Formula  Case  Functional  Remark  ²⁷Al isotropic hyperfine coupling constant [MHz]  ²⁷Al dipolar hyperfine coupling b (A_∥ = a_iso + 2b) [MHz]
2H-aluminium nitride  Be_Al, charge 0, spin 1/2, about C3v symmetry, nucleus: Al with 4 N at 1.88 to 1.91 Å, 3.75 Å from the atom with the most spin, mean of 6 alike  r2SCAN on HSE06 geometries  the isotropic part lacks core polarization  -1.19  0.34